{"compound": "WF6 adsorbate on a bare m-ZrO2(-111) slab", "system": "intact molecule, surface coverage 0.75 nm^-2", "method": "r2SCAN+rVV10", "remark": "at best metastable, as a reacted form is lower in r2SCAN+rVV10", "shortest F-Zr bond length between adsorbate and surface [Å]": 2.16, "shortest W-O bond length between adsorbate and surface [Å]": 1.86, "largest W-F bond length change upon adsorption [Å]": 0.239}